r²SCAN+U gives strontium iron tungstate (space group P2_1/c) a nearest-neighbour W–O distance of 1.92 angstrom, a nearest-neighbour Fe–O distance of 2.06 angstrom and a nearest-neighbour Sr–O distance of 2.54 angstrom.

r²SCAN predicts that zircon-type scandium vanadate has a nearest-neighbour V–O distance of 1.70 angstrom and a nearest-neighbour Sc–O distance of 2.13 angstrom.

r²SCAN predicts that AgCu2AsS4 (space group I-42m) has a nearest-neighbour As–S distance of 2.23 angstrom, a nearest-neighbour Cu–S distance of 2.29 angstrom and a nearest-neighbour Ag–S distance of 2.54 angstrom.

r²SCAN+rVV10 gives Br12NiSc7 (space group R-3) a nearest-neighbour Ni–Sc distance of 2.43 angstrom and a nearest-neighbour Sc–Br distance of 2.71 angstrom.

r²SCAN+rVV10 gives HfTe2S6 (space group C2/m) a nearest-neighbour Hf–S distance of 2.54 angstrom and a nearest-neighbour Te–S distance of 2.61 angstrom.

r²SCAN predicts that GaInO3 II has a nearest-neighbour Ga–O distance of 1.92 angstrom and a nearest-neighbour In–O distance of 2.19 angstrom.

r²SCAN gives pyrite-type GeN2 (space group Pa-3) a closest N–N contact distance of 1.45 angstrom and a nearest-neighbour Ge–N distance of 2.01 angstrom.

r²SCAN gives NpAsS (space group P21/m) a closest As–As contact distance of 2.56 angstrom and a nearest-neighbour Np–S distance of 2.85 angstrom.

r²SCAN predicts that Ba3Bi2O7 (space group I4/mmm) has a nearest-neighbour Bi–O distance of 2.19 angstrom and a nearest-neighbour Ba–O distance of 2.54 angstrom.

r²SCAN+rVV10 gives C11H16Ag4I4N4 (space group P2/c) a nearest-neighbour C–H distance of 1.08 angstrom, a nearest-neighbour C–N distance of 1.33 angstrom, a nearest-neighbour Ag–N distance of 2.26 angstrom and a nearest-neighbour Ag–I distance of 2.80 angstrom.

r²SCAN predicts that BaSr5O6 (space group C2/m) has a nearest-neighbour Sr–O distance of 2.53 angstrom and a nearest-neighbour Ba–O distance of 2.69 angstrom.

r²SCAN gives BaSr3In (space group P21/c) a nearest-neighbour Sr–In distance of 3.37 angstrom and a nearest-neighbour Ba–In distance of 3.67 angstrom.

r²SCAN predicts that scheelite-type F4SrZn has a nearest-neighbour Zn–F distance of 1.92 angstrom and a nearest-neighbour Sr–F distance of 2.48 angstrom.

r²SCAN gives MnO6Pt3 (space group Cmmm) a nearest-neighbour Pt–O distance of 1.98 angstrom and a nearest-neighbour Mn–O distance of 2.20 angstrom.

r²SCAN+rVV10 gives Ag2GeMgSe4 (space group I-4) a nearest-neighbour Ge–Se distance of 2.37 angstrom, a nearest-neighbour Mg–Se distance of 2.56 angstrom and a nearest-neighbour Ag–Se distance of 2.62 angstrom.

r²SCAN gives CdCuGaS3 (space group Cm) a nearest-neighbour Ga–S distance of 2.25 angstrom, a nearest-neighbour Cu–S distance of 2.28 angstrom and a nearest-neighbour Cd–S distance of 2.51 angstrom.